Calculated properties

Crystal & Space group & Case & Functional & Result \\
\hline
LuCuSi & P63/mmc & (11-20) surface, 4.1 Å film & optB88-vdW & theoretical smallest direct gap 0.539 eV \\
GaAl3As2Sb2 & P3m1 & (11-20) surface, 6.3 Å film & MS1 & ionization potential 5.29 eV \\